DFT results

formula	system	functional	remark	IP [eV]
GeBi2Te4	nanosheet	rev-vdW-DF2	-	5.32
GaSe	nanosheet, in-plane uniaxial ε = -3%, ⊥ shortest lattice translation	PBE+SOC	-	5.84
V2Sn3O8	nanosheet, in-plane strain: +1.2%, biaxial	revPBE	-	5.49
ordered SnS1.8Se0.2	nanosheet, in-plane strain: +3%, biaxial	DFT-PBEsol	doubtful	6.62
CdCl2	sheet, -0.8% biaxial strain in its plane	DFT (LDA)	-	7.94
Sn3ZrS8	nanosheet	PBE0@PBE	-	7.61
SnPtSe4	sheet, -3% biaxial strain in its plane	DFT-PBE	-	5.27
ordered TlGaS0.5Se1.5	nanosheet	DFT-PBEsol	doubtful	6.26